Crystal  Space group  Method  Remark  InAl3Sb4–InAl3As4 mixing energy (Cm endmembers as reference) [meV per atom]
Al3InSb3As  P1  r2SCANh  doubtful: it includes the strain energy of another functional's geometry  21.09